At the r²SCAN molecular dynamics level, the recoil ejection of O from the surface of Cu2O(111) surface without adsorbates (single trajectory, O bonded to 4 Cu atoms of the slab and 1.14 Å lower than the highest atom, given 7.456 eV of kinetic energy along the outward normal, 1.24 nm² supercell, T = 0 K) shows an outward normal displacement of O at t = 5.78 fs of 0.54 Å, an outward normal displacement of O at t = 11.86 fs of 1.08 Å, an outward normal displacement of O at t = 17.33 fs of 1.52 Å, an outward normal displacement of O at t = 25.28 fs of 2.05 Å, an outward normal displacement of O at t = 36.19 fs of 2.57 Å and an outward normal displacement of O at t = 48.06 fs of 3.01 Å. According to r²SCAN molecular dynamics, the recoil ejection of O from the surface of Ru(0001), with a quarter layer of O in hcp hollows (2×2) (kick along the outward normal to the O atom, which has 3 O-Ru bonds to the surface and is outermost, 1.01 nm² cell at 0 K, one trajectory after a recoil of 6.322 eV) has an outward normal displacement of O at t = 6.41 fs of 0.53 Å, an outward normal displacement of O at t = 14.41 fs of 1.06 Å, an outward normal displacement of O at t = 26.23 fs of 1.58 Å, an outward normal displacement of O at t = 39.73 fs of 2.02 Å and an outward normal displacement of O at t = 60.73 fs of 2.57 Å.